tetragonal Ir₄NiPd₃Si₄ (I4̄2m)
functional: r²SCAN
mean atomic volume: 13.8 A^3/atom